Computed values

Q: What does AM05 give for Mg2SnPb3As4 in #6 (remark: doubtful: it includes the strain energy of another functional's geometry)?
A: The mixing enthalpy with respect to R-3m MgSn2As2 and R-3m MgPb2As2 is 3.455 meV per atom.